Calculated properties

Formula, Space group, Method, Result
LiZr2TcIn2, "P4/mmm, tetragonal", PBEsol with the coupling to phonons, linear specific heat coefficient 17.52 mJ/(mol K²)
LaScN2, R-3m, r²SCAN+rVV10, enthalpy of formation -1.73 eV atom⁻¹